Simulation summary

alpha-quartz SiO2 (P3221), P on Si's site next to a vacancy of O, charge -1 by r2SCAN meta-GGA → q_Bader(Si) for one atom 3.1 Å from the defect center 3.22 e, q_Bader(O) for one atom 3.1 Å from the defect center -1.62 e, q_Bader(Si) for one atom 3.2 Å from the defect center 3.22 e, q_Bader(Si) for one atom 3.5 Å from the defect center 3.21 e, q_Bader(O) for one atom 3.5 Å from the defect center -1.62 e, O Bader charge (mean of 2 atoms, 3.6 Å from defect centre) -1.62 e
(2×1)-reconstructed Si(100) surface with one Si–OH and one Si–H per dimer, all Si–OH on the same side of the row, surface Si atom (bonded to H and 2 Si, and to F of the adsorbate; 1.5 Å below the adsorbate-free surface's top heavy atom) beside reacted SF6 (split into F4S (with no bond to the surface) and 2 × F (on Si)), 0.85 nm⁻² coverage by r²SCAN on r²SCAN+rVV10 geometries (remark: other products may be lower) → ground-state Bader charge of Si 1.35 e, Bader charge on Si in the core-hole state, including the charge of the hole 0.50 e
beta-silicon nitride, substitutional B on the Si site (B_Si), charge -1, atom: Si with 4 N at 1.72 to 1.76 Å, 2.8 Å from the defect by r2SCAN meta-GGA → ground-state Bader charge of Si 3.08 e, Bader charge difference Δq of Si (defective minus pristine crystal) 0.00 e